Simulation summary

r2SCAN+rVV10 run on In2BeCd4Te8 (I-4m2), temperature: 300 finished: max. principal κ_L (300 K, BTE, r2SCAN) = 3.02 W m⁻¹ K⁻¹, isotope-pure κ_ph at room temperature, averaged over directions (BTE, r2SCAN) = 2.81 W m⁻¹ K⁻¹, fractional four-phonon contribution to the inverse lifetime of heat-carrying phonons at room temperature from Boltzmann transport theory at the r2SCAN level = 14.9 %, phonon mean free path at 50% cumulative lattice thermal conductivity at room temperature (BTE, r2SCAN) = 64.1 nm, κ_L along a at room temperature (BTE, r2SCAN) = 2.66 W m⁻¹ K⁻¹, κ_ph(300 K) parallel to b from the Peierls–Boltzmann equation at the r²SCAN level = 2.66 W m⁻¹ K⁻¹
r2SCAN run on Sn5Te6 (C2/m), temperature: 300 (remark: without scattering by electrons; metallic, and in good metals electrons carry most of the heat; the lattice part leaves out scattering by electrons, so may be too high) finished: max. principal κ_L (300 K, BTE, r2SCAN) = 1.39 W m⁻¹ K⁻¹, isotope-pure κ_ph at room temperature, averaged over directions (BTE, r2SCAN) = 1.12 W m⁻¹ K⁻¹, κ_L along a at room temperature (BTE, r2SCAN) = 1.19 W m⁻¹ K⁻¹, κ_ph(300 K) parallel to b from the Peierls–Boltzmann equation at the r²SCAN level = 1.02 W m⁻¹ K⁻¹, lattice thermal conductivity along [001] at room temperature obtained by solving the BTE with r2SCAN force constants = 1.28 W m⁻¹ K⁻¹
r2SCAN run on Zn3CdS4 (P-43m) finished: max. principal κ_L (300 K, BTE, r2SCAN) = 14.98 W m⁻¹ K⁻¹
r2SCAN run on scheelite-type ZrGeO4 finished: max. principal κ_L (300 K, BTE, r2SCAN) = 15.12 W m⁻¹ K⁻¹
r2SCAN run on MgHgZn2O4 (I-42m) finished: max. principal κ_L (300 K, BTE, r2SCAN) = 4.85 W m⁻¹ K⁻¹
r2SCAN+rVV10 run on BeCd4Te5 (I-4) finished: max. principal κ_L (300 K, BTE, r2SCAN) = 3.80 W m⁻¹ K⁻¹
r2SCAN run on VCrO4-III, temperature: 300 (remark: without scattering by spins) finished: max. principal κ_L (300 K, BTE, r2SCAN) = 28.62 W m⁻¹ K⁻¹, isotope-pure κ_ph at room temperature, averaged over directions (BTE, r2SCAN) = 27.77 W m⁻¹ K⁻¹, κ_L along a at room temperature (BTE, r2SCAN) = 28.62 W m⁻¹ K⁻¹, κ_ph(300 K) parallel to b from the Peierls–Boltzmann equation at the r²SCAN level = 26.10 W m⁻¹ K⁻¹, lattice thermal conductivity along [001] at room temperature obtained by solving the BTE with r2SCAN force constants = 28.16 W m⁻¹ K⁻¹
r2SCAN run on Mo2RuSe4 (P-1) finished: max. principal κ_L (300 K, BTE, r2SCAN) = 10.02 W m⁻¹ K⁻¹